Simulation summary

* magnesium titanium oxide MgTiO3 [No. 12], (001) biaxial strain, ε = +2%: DFT-r2SCAN distance from oxygen to the furthest atom in its first coordination sphere 2.378 Å, out-of-plane strain normal to (001) -1.610 %
* SnGe2SiO8 [No. 12], +1% uniaxial deformation along [001]: DFT-PBEsol distance from oxygen to the furthest atom in its first coordination sphere 2.039 Å, mean lateral strain ε_lat -0.330 %
* VCaAsO6 [No. 8], (001) biaxial strain, ε = +0.5%: DFT-r2SCAN distance from oxygen to the furthest atom in its first coordination sphere 1.959 Å
* SnPbO3 [Amm2], -3.6% biaxial strain in the (001) plane: DFT (LDA) distance from oxygen to the furthest atom in its first coordination sphere 2.082 Å, out-of-plane strain normal to (001) 3.146 %
* PdCrOSe [No. 6], -1.5% uniaxial deformation along [100]: DFT (LDA) distance from oxygen to the furthest atom in its first coordination sphere 2.033 Å, mean lateral strain ε_lat 0.326 %
* IrMoO5 [Amm2], +4.5% biaxial strain in the (001) plane: DFT-PBE distance from oxygen to the furthest atom in its first coordination sphere 2.092 Å, out-of-plane strain normal to (001) -1.593 %
* Sc4O3S3 [No. 10], at 4 gigapascals: DFT-r2SCAN distance from oxygen to the furthest atom in its first coordination sphere 2.292 Å, volume change -3.789 %
* SnSi3O8 [No. 5], +1.5% uniaxial deformation along [010]: DFT-PBEsol distance from oxygen to the furthest atom in its first coordination sphere 1.635 Å, mean lateral strain ε_lat -0.023 %